Formula & Symmetry & Functional & Electronic band gap at the r2SCAN+SOC level [eV] \\
\hline
KNOF2 & Pnma & r2SCAN + spin-orbit coupling & 3.76 \\